crystal  space group  system  functional  remark  result
4H-carborundum  -  complex formed by a F dopant on a C site and a C-on-Si antisite, 4H polytype, charge +2, Cs symmetry, local vibrational mode: the 3rd highest of 3, mostly of atoms other than the defect's C and F, in a phonon gap  HSE06 at r2SCAN's lattice  its lab check passed, but had no case like this  wave number within the harmonic approximation 693 cm⁻¹
one adsorbed Pt atom on a (0001)-oriented Co substrate compressed by 1.5% along both in-plane directions  -  -  r2SCAN+rVV10  this method missed its lab check on metal adatoms  energy of adsorption from the free atom (negative for stable adsorption) -5.305 eV
pristine W(110)  -  ordered monolayer of the thiol C6HF5S (R-SH → RS* + ½ H2, R = pentafluorophenyl), 2.83 molecules/nm², 1 per cell  optB88-vdW on rev-vdW-DF2 geometries  not checked against measurements; a packing with broken molecules is lower, so the layer may not last  energy of reaction per attached molecule starting from the unfunctionalised substrate and the gas (negative if downhill) -2.73 eV
Nb3Al  Pm-3n  free-standing 1.01 nm thick (110) film, 11 atomic layers, both faces Nb-terminated and cut 0.92 Å above the next Al layer, 300 K, current along [1-10]  PBEsol on rescaled r2SCAN geometries  not checked against measurements; functionals differ widely on its moments  G_ball/W 8.59 G₀/nm; Sharvin conductance per unit area 0.663 ×10¹⁵ S/m²; ballistic G/A as a fraction of the bulk value 0.667; fraction of bulk conductivity at the same constant scattering time 0.525
second transition state in the aqueous cleavage of the Si-Si bond of SiH2F-SiH3 (a cluster model of silicon) by OH⁻ with N(CH3)4⁺  -  3 further explicit waters, etchant at 1 mol/L, its parts already together, associative path; at this point: Si-Si breaks and H transfer  ωB97M-V/SMD//B3LYP-D4  -  Si–Si(leaving group) Wiberg bond index 0.16; IAO atomic charge at the Si centre 1.40 e; IAO atomic charge on the departing Si atom -0.28 e
amorphous In-Zn oxide (In:Zn = 2:1)  -  H atom (neighbours Zn at 1.73 Å (which has 3 O), In at 2.11 Å (6 O), In at 2.24 Å (4 O); nearest O at 2.51 and 2.61 Å) at interstitial H (charge -1; as H on metal; nearest metals Zn at 1.7 Å, In at 2.1 Å, In at 2.2 Å, In at 3.0 Å and In at 3.0 Å)  DFT-r2SCAN  such values missed their lab check, which had only other elements; a learned potential made the glass; usually not the lowest form at this charge  ²H C_Q 0.027 MHz; EFG asymmetry parameter η 0.77
Ir(acac)(CO)2(a) → Ir(CH3C(O)CC(CH3)O)(CO)2(a) + H(a) over Ir(111) with 15.5 nm⁻² of preadsorbed Zn  -  1.61 nm² cell, acac: acetylacetonate  harmonic transition-state theory on RPBE//rev-vdW-DF2  may be too fast, as any rise to the separated fragments isn't counted; the reactant is unbound in this method, so this means little  decadic logarithm of the forward rate coefficient in s⁻¹ at 200 °C -25.6; decadic logarithm of the forward rate coefficient in s⁻¹ at 300 °C -19.0; decadic logarithm of the forward rate coefficient in s⁻¹ at 400 °C -14.4
H-covered Ru(0001) (θ = 1 ML, fcc sites)  -  C atom (in C12H33HfN4, which has no bond to the surface; bonded to 3 H and C; one of 4 alike) of reacted Hf(NEtMe)4 (turned into C12H33HfN4 (with H from the slab, with no bond to the surface)), at a coverage of 0.63/nm²  r2SCAN on r2SCAN+rVV10 geometries  other products may be lower  ground-state partial charge on C from Bader analysis 0.04 e; initial-state ΔBE(C 1s) range across like atoms (max − min) 0.45 eV
F-covered monoclinic HfO2(-111), 18.3 F atoms/nm²  -  reaction Hf(OH)3* + F* + H2O(g) → Hf(OH)4* + HF(g) at a top Hf atom (originally bonded to 6 F; already out on the surface, 6.3 Å from its lattice site), after surface restructuring, in a cell of 1.31 nm²  RPBE//r2SCAN+rVV10  not checked against measurements; a state is an ion pair, not a neutral adsorbed molecule; a state may be metastable; includes a rearrangement of the surface; the surface has many rebuilt forms, and lower ones may exist; the surface is metastable, as it has a lower form  reaction energy for uptake of the ligand 0.32 eV
Y-O hydrolysis step in acidic wet etching of Y2O3 (modeled by the Y(OH)2(H2O)-OY(OH)2(H2O) cluster) with aqueous H3O⁺  -  3 extra explicit H2O, [etchant] = 1 M, hydrolysis pathway  r2SCAN-D4/SMD//B3LYP-D4  this method missed its lab check; includes the metal's uptake of water; the metal may hold too few waters; forms with a further bridge, which can be much lower, were left out  Gibbs energy of activation Δ‡G from separated reactants (yttrium–oxygen bond cleavage, T = 25 °C) -91.6 kJ/mol; ΔGPC relative to isolated reactants (T = 25 °C) -103.1 kJ/mol
amorphous In-Ga-Zn oxide (In:Ga:Zn = 2:1:2)  -  O atom (bonded to 2 Ga and 1 Zn at 1.83 to 1.95 Å), defect-free, quenched sample 5  DFT-r2SCAN  such values missed their lab check; a learned potential made the glass  ¹⁷O quadrupolar coupling constant C_Q 3.26 MHz; EFG asymmetry parameter η 0.30
interstitial H in amorphous Ga-Zn oxide (Ga:Zn = 1:1)  -  162-atom sample no. 4  r2SCAN + transition-state theory  a learned potential made the glass; the activation energy is too high, to judge by measurements  Ea(D) of the defect (q = +1, 100–400 °C) 0.97 eV; log10 of the Arrhenius prefactor of the diffusivity in cm²/s for charge +1 between 100 and 400 °C -2.1
hexagonal La2O3(0001) with no adsorbed species  -  reaction LaCl3(py)* + 3 H* (on O) → La vacancy holding 3 H + LaCl3(py)(g) (py = pyridine) at a top La atom (originally bonded to 6 O), 1.20 nm^2 surface supercell  rev-vdW-DF2//r2SCAN+rVV10  not checked against measurements; a state may be metastable  energy required for desorption of the etch product 3.79 eV
CO adsorbed on Al/Ir-terminated IrAl(110) precovered with 6.8 Al(CH3) per nm²  -  1.02 nm² cell  RPBE//rev-vdW-DF2  the same calculation in rev-vdW-DF2 missed its lab check on clean surfaces  E_ads (negative if bound) 0.05 eV; adsorption energy penalty vs. the clean surface (positive = weaker binding) 1.90 eV
low-cristobalite SiO2(101) carrying 4.9 single (Q³) SiOH groups per 100 Å²  -  reaction O-Ta(NtBu)(NEtMe)2* + H2O → O-Ta(NtBu)(NEtMe)(OH)* + HNEtMe (co-reactant's ligand exchange; following O-H* + Ta(NtBu)(NEtMe)3 → O-Ta(NtBu)(NEtMe)2* + HNEtMe; the grafted Ta is bonded to one O of the surface), slab area 1.63 nm² per cell  rev-vdW-DF2//r2SCAN+rVV10  not checked against measurements; the reference surface relaxed to a lower form  initial-state adsorption energy ΔE_ads (negative if energetically favourable) -0.70 eV; E_rxn (non-interacting reactants to non-interacting products) 0.24 eV; ΔE from infinitely separated reactants to infinitely separated products for the best of the sites tested -0.47 eV; pre-desorption reaction energy E_rxn (vs. separated reactants) -0.68 eV; energy change on desorption of the product molecule (adsorbed → gas) 0.91 eV
cubic Al3GaP4  P-43m  Re dopant on an Al site, ordered alloy  DFT-HSE06  spin-orbit coupling matters here, and is left out; less sure for a partly filled d or f shell  (0/1+) defect level above the top of the valence band 0.86 eV; (0/1+) defect level below the bottom of the conduction band 1.44 eV; (1-/0) defect level above the top of the valence band 2.11 eV; (1-/0) defect level below the bottom of the conduction band 0.19 eV
rhombohedral IGZO  R3m  Na dopant on a Ga site  DD-RSH-CAM  -  Na off-site displacement, q = 0 0.07 Å
amorphous Ga-Zn oxide (Ga:Zn = 1:2)  -  O atom (bonded to 1 Ga and 2 Zn; to 1 Ga and 3 Zn without the defect; 1.71 Å from the defect) at interstitial H (charge +1; as a hydroxyl; nearest metals Zn at 2.3 Å, Zn at 2.4 Å, Ga at 2.5 Å, Zn at 2.8 Å and Zn at 3.0 Å)  HSE06 on r2SCAN geometries  such values missed their lab check; a learned potential made the glass  ¹⁷O quadrupolar coupling constant C_Q 3.64 MHz
hydroxylated monoclinic ZrO2(-111), with 4.5 bridging OH per nm²  -  reaction O-H* + AlEt3 → O-AlEt2* + C2H6 (first ligand exchange), 1.33 nm² cell  r2SCAN+rVV10  -  TS bond length of the new H-C bond 1.58 Å; TS bond length of the new Al-O bond 1.88 Å; TS bond length of the scissile O-H bond 1.09 Å; TS bond length of the scissile Al-C bond 2.23 Å; lower bound on the imaginary barrier frequency ω‡ 744 cm⁻¹
gas-phase ligand exchange between WH(O)F3 and AlH3 to form WH2(O)F2 and AlH2F  -  -  ωB97X-D3(BJ)  -  ΔS of reaction at 1 bar and 298 K 17.8 J/(mol K); change in zero-point energy on reaction 5.7 kJ/mol
zinc monoxide  -  complex formed by Li in an interstitial position and a Cu dopant on a Zn site, charge +1, spin 1/2, about C1 symmetry, nucleus: O with 4 Zn at 1.96 to 1.98 Å, 4.87 Å from the atom with the most spin  DFT-HSE06  -  isotropic hyperfine parameter a for ¹⁷O -1.27 MHz; electron–nuclear dipolar coupling constant T for ¹⁷O (A∥ = A_iso + 2T) -0.63 MHz; ¹⁷O CQ -0.37 MHz; EFG asymmetry parameter η 0.37; Voronoi atomic spin population ρ 0.003 electrons; site-projected net spin of p character (PAW sphere) 0.003 electrons
wurtzite ZnO with gallium substituted on 4.17% of cation sites and a compensating cation-vacancy concentration of 2.08% of cation sites  -  zero stress, single Zn45Ga2O48 SQS, homogeneous polarization switching via the nonpolar h-BN-like phase  r2SCAN+rVV10  not checked against measurements  switching barrier Eb 92.6 meV per formula unit; energy offset of the reversed-polarization state from the starting state, without dopant migration 0.2 meV per formula unit
amorphous In-Ga oxide (In:Ga = 2:1)  -  O atom (bonded to 2 In and 1 Ga; 3.49 Å from the defect) at an O vacancy (charge 0; the missing O was bonded to 4 In; nearest metals In at 1.8 Å, In at 2.1 Å, In at 2.3 Å, In at 2.7 Å and Ga at 3.7 Å)  HSE06 on r2SCAN geometries  such values missed their lab check; a learned potential made the glass  ¹⁷O quadrupolar coupling constant C_Q 3.61 MHz
hydroxylated (0001) surface of α-Al2O3 with a bridging OH density of 15.3 nm⁻²  -  reaction O-AlMe(OiPr)* + O3 → O-AlMe(OCMe2-OOOH)* (oxidant's insertion; following O-H* + AlMe2(OiPr) → O-AlMe(OiPr)* + CH4; the grafted Al is bonded to one O and one OH of the surface), periodic surface cell, 1.37 nm²  HSE06-D3(BJ)//r2SCAN+rVV10  not checked against measurements  reaction energy with the separated reactants as the zero of energy, to the product -2.47 eV; energy of the product at the best site found, relative to the separated reactants -2.67 eV
dissociation of adsorbed Ni(CH2CHCH2)2 into adsorbed Ni(CH2CHCH2) and CH2CHCH2 on mixed Ni/Si-terminated NiSi(111) precovered with 7.8 nickel atoms per nm²  -  cell cross-section 1.16 nm^2  RPBE//rev-vdW-DF2  the barrier may be far too high, as the path may not begin at the reactant's lowest pose  transition-state energy relative to the gas-phase reactant -1.74 eV
SiBrI* → SiBr* + I* step on ZrSi2(021) with Si termination and axes c < a < b  -  -  RPBE//rev-vdW-DF2  -  Ea from the adsorbed reactant 0.22 eV
bare GaN(10-10)  -  band of the Ga-N stretch of N bonded to three Ga and Hf (mixed with the antisymmetric Hf-N stretch of N bonded to three Ga and Hf; symmetric Ga-N stretch of N bonded to three Ga and Hf; the lower in wavenumber of 2 such; one mode per cell) at the reacting site after the step HfCl4 → HfCl3* + Cl*, 1.0 nm² cell  DFT-PBEsol  not checked against measurements; the product may have lower forms; rough, from few k-points  infrared band strength per cell, summed over the two in-plane axes 30 km/mol
the aqueous cleavage of the Si-O bond of Si(CH3)2-O in the ring Si(CH3)2O(SiH2O) (a cluster model of a low-k organosilicate) by OH⁻  -  3 further explicit waters, etchant at 1 mol/L, direct path with no adduct  ωB97M-V/C-PCM//B3LYP-D4  this method missed its lab check  G(reactant complex) − G(separated reactants) at 25 °C 36.9 kJ/mol; ΔGTS (relative to separated reactants, Si-O formation, Si-O cleavage, H transfer, T = 25 °C) 39.4 kJ/mol; ΔGPC relative to isolated reactants (T = 25 °C) -105.3 kJ/mol
Si(100)-(2×1), with one H on each dimer atom  -  band of the rock of CH3 bonded to C (mixed with the C-C stretch of CH3 bonded to C; rock of CH3 bonded to N; the lower in wavenumber of 2 such; 3 modes per cell) at the reacting site after the step Si-H* + Hf(NEtMe)4 → Si-Hf(NEtMe)3* + HNEtMe, 1.2 nm² cell  DFT-PBEsol  not checked against measurements; the product may have lower forms; rough, from few k-points  infrared band strength per cell, summed over the two in-plane axes 3.8 km/mol
In-Ga-Zn oxide (amorphous, 3:2:1 metal atomic ratio)  -  O atom (bonded to 1 In and 2 Ga at 1.81 to 2.27 Å), quenched structure 6, no defects  DFT-r2SCAN  such values missed their lab check; a learned potential made the glass  ¹⁷O quadrupolar coupling constant C_Q 4.65 MHz; EFG asymmetry parameter η 0.48
a-In-Ga-O (cation ratio In:Ga = 1:2)  -  O atom (bonded to 3 Ga at 1.84 to 1.92 Å), quenched structure 5, no defects  DFT-r2SCAN  such values missed their lab check; a learned potential made the glass  ¹⁷O quadrupolar coupling constant C_Q -3.54 MHz; EFG asymmetry parameter η 0.68
ligand exchange Co(acac)2 + BCl3 → Co(acac)Cl + BCl2OC(CH3)(CHC(CH3)(O)) in the gas phase  -  acac: acetylacetonate  r2SCAN-D4//ωB97X-D3(BJ)  not checked against measurements  transition-state enthalpy (298 K, quartet, step 2 of 2) relative to infinitely separated reactants -26.1 kJ/mol